{"compound": "amorphous In-Ga oxide (In:Ga = 1:2)", "system": "O atom (bonded to 3 In and 1 Ga at 1.89 to 2.23 Å), defect-free, quenched sample 6", "method": "HSE06 on r2SCAN geometries", "remark": "such values missed their lab check; a learned potential made the glass", "quadrupole coupling C_Q of ¹⁷O [MHz]": 1.47}
{"compound": "fluorinated monoclinic HfO2(001), with 7.6 bridging F per nm², then modified (added HF: 0.9 per nm²)", "system": "recoil ejection of HfF3 from the surface, 11.89 eV outward normal kick, whole HfF3 moiety with shared ligands, anchored by 4 Hf-O and 2 F-Hf bonds, Hf 1.74 Å below the highest atom, 1.06 nm² cell, 0 K, 1 trajectory", "method": "r2SCAN molecular dynamics", "remark": "may be off, as the trajectory didn't conserve energy well", "gain in potential energy (at 218.21 fs) [eV]": 9.03, "gain in potential energy (at 300.71 fs) [eV]": 9.36, "gain in potential energy (at 419.23 fs) [eV]": 8.00}
{"compound": "SiO2(101) (α-cristobalite, 4.9 single silanols/nm²)", "system": "reaction O-H* + BCl3 + MeNH2 → O-BCl2* + MeNH2·HCl (first ligand exchange), computational cell spanning 1.63 nm^2", "method": "rev-vdW-DF2//r2SCAN+rVV10", "remark": "r2SCAN+rVV10 missed its lab check on barriers; a barrierless path may exist; a higher saddle may lie on the way; the saddle covers only a later part of the step; the saddle covers only part of the step", "reverse barrier (from the adsorbed products) [eV]": 0.12}
{"compound": "β-Si3N4(0001) surface terminated with 6.0 NH2 and 6.0 NH per nm²", "system": "band of the Mo-N stretch of N bonded to Mo and Si (mixed with the Si-N stretch of N bonded to Mo and Si; twist of NH2 bonded to two Si; one mode per cell) at the reacting site after the step N-H* + MoF6 → N-MoF5* + HF, slab model with a cell area of 1.5 nm²", "method": "r2SCAN+rVV10", "remark": "such values missed their lab check in r2SCAN+rVV10; other bonds also changed, which the equation doesn't show; the product may have lower forms", "harmonic wavenumber [cm-1]": 1107}